First-principles data

At the HSE06 hybrid DFT level, Ca2Mg3InZn4 (C222) (remark: doubtful) shows an energy of mixing ΔE_mix (reference states: CaMg₂Zn₂ and CaIn₂Zn₂, both in space group I4/mmm) of -17.55 meV per atom.